DFT results

[LAK on r2SCAN geometries] amorphous InGaO_x (In/Ga = 1/2), Ga atom (with a share of the trapped electrons; neighbours O at 1.89, 1.95 and 2.01 Å; nearest metal In at 2.78 Å; 1.53 Å from the defect) at an O vacancy (charge 0; the missing O was bonded to 3 Ga; nearest metals Ga at 1.5 Å, In at 2.2 Å, Ga at 2.8 Å, Ga at 2.9 Å and Ga at 3.4 Å) (remark: such values missed their lab check; a learned potential made the glass): quadrupole coupling C_Q of ⁷¹Ga = 24.7 MHz, field-gradient asymmetry η = 0.66